Calculated properties

We ran GGA-PBE on Al8C3Ge3 (space group Cm) and found that its density is 3.402 g/cm³, its mean distance to the nearest neighbour is 2.168 Å, its lattice constant a is 19.11 Å, its lattice constant b is 3.179 Å, its lattice constant c is 7.586 Å and its β of the conventional cell is 95.66 °.
When ilmenite-type MgSnO3 is calculated with GGA-PBEsol, the density is 5.592 g/cm³, the mean distance to the nearest neighbour is 2.045 Å, the lattice constant a is 5.279 Å, the lattice constant c is 14.10 Å and the mean distance from Sn to its 6 nearest neighbours is 2.090 Å. In experiments on MgSnO3 (R-3), a = 5.25, c = 14.09 Å (ilmenite, X-ray diffraction).
When AlGa3Te2Se2 (space group Cm) is calculated with PBE+D3(BJ), the density is 4.963 g/cm³, the mean distance to the nearest neighbour is 2.511 Å, the lattice constant a is 13.61 Å, the lattice constant b is 7.861 Å, the lattice constant c is 9.302 Å and the β of the conventional cell is 119.2 °.
When Y2InAlO6 (space group R3) is calculated with GGA-PBE, the density is 5.472 g/cm³, the mean distance to the nearest neighbour is 2.042 Å, the lattice constant a is 5.491 Å, the lattice constant c is 14.49 Å and the mean distance from Y to its 6 nearest neighbours is 2.290 Å.
We ran GGA-PBEsol on Sn3SiO8 (space group C2/m) and found that its density is 6.444 g/cm³, its mean distance to the nearest neighbour is 1.903 Å, its lattice constant a is 9.125 Å, its lattice constant b is 6.181 Å, its lattice constant c is 4.680 Å and its β of the conventional cell is 90.08 °.
When In3AlGa4As8 (space group Pm) is calculated with DFT-LDA, the density is 5.392 g/cm³, the mean distance to the nearest neighbour is 2.472 Å, the lattice constant a is 9.995 Å, the lattice constant b is 4.082 Å, the lattice constant c is 10.00 Å and the β of the conventional cell is 109.4 °.
We ran r²SCAN on HfVPt5NiSi8 (space group Pm) and found that its density is 10.30 g/cm³, its mean distance to the nearest neighbour is 2.416 Å, its lattice constant a is 5.538 Å, its lattice constant b is 6.914 Å, its lattice constant c is 6.265 Å and its β of the conventional cell is 90.36 °.
We ran GGA-PBEsol on Ba2CaNBi (space group P4/mmm) and found that its density is 5.910 g/cm³, its mean distance to the nearest neighbour is 2.831 Å, its lattice constant a is 5.555 Å, its lattice constant c is 4.897 Å, its mean distance from Ba to its 2 nearest neighbours is 2.777 Å and its mean distance from Ca to its 2 nearest neighbours is 2.448 Å.
When Fe3Rh3SiGe2 (space group P-6) is calculated with GGA-PBEsol, the density is 8.834 g/cm³, the mean distance to the nearest neighbour is 2.415 Å, the lattice constant a is 6.347 Å, the lattice constant c is 3.500 Å, the mean distance from Ge to its 9 nearest neighbours is 2.529 Å and the mean distance from Si to its 9 nearest neighbours is 2.468 Å.
When Nb3WSe4S4 (space group P1) is calculated with PBE+D3(BJ), the density is 6.351 g/cm³, the mean distance to the nearest neighbour is 2.470 Å, the lattice constant a is 6.644 Å, the lattice constant b is 6.646 Å, the lattice constant c is 12.69 Å and the mean distance from W to its 6 nearest neighbours is 2.484 Å.
When Ti3CoNi2GeSi2 (space group Pm) is calculated with GGA-PBEsol, the density is 6.406 g/cm³, the mean distance to the nearest neighbour is 2.398 Å, the lattice constant a is 6.034 Å, the lattice constant b is 3.645 Å, the lattice constant c is 6.087 Å and the β of the conventional cell is 119.7 °.
When Hg2Mg5ZnS4Te4 (space group P1) is calculated with GGA-PBEsol, the density is 4.644 g/cm³, the mean distance to the nearest neighbour is 2.527 Å, the lattice constant a is 7.460 Å, the lattice constant b is 8.465 Å, the lattice constant c is 8.466 Å and the mean distance from Zn to its 4 nearest neighbours is 2.491 Å.